CsKAuAs [Ama2, orthorhombic], on the lattice of RbKAuAs by HSE (remark: without LO-TO splitting) => highest-frequency Γ mode without LO–TO splitting 215 1/cm
Al4NSb3 [I-42m], +4.5% uniaxial strain along [110] by MACE-MPA-0 (machine-learned potential) => lowest Γ-point phonon frequency excluding acoustic modes (imaginary reported as negative) 65.31 1/cm
Ge6SSe4Te [P3m1, trigonal] by PET-OMat-S (machine-learned potential) => second-order elastic constant C44 26.12 GPa, ν_VRH 0.258, polycrystalline longitudinal sound velocity 3.373 km s⁻¹, polycrystalline shear wave velocity 1.925 km s⁻¹, Debye temperature from elastic constants 220.2 K
Sc6Sn2C [Fm-3m] by HSE (remark: without LO-TO splitting) => highest-frequency Γ mode without LO–TO splitting 513 1/cm
Pt4In7Sn [P-43m] by GGA-PBEsol => compression modulus 106 GPa
TiSnO4 [I41md, tetragonal] by HSE => ΔH_mix relative to TiO2 (P42/mnm) and SnO2 (P42/mnm) 42.40 meV/atom
CsRb3Tl2In2Te4 [Pm, monoclinic] by HSE => calculated E_g^dir 1.706 eV
Ta3RuN4 [P-6m2, hexagonal] by GGA-PBEsol (remark: without LO-TO splitting) => highest-frequency Γ mode without LO–TO splitting 640 1/cm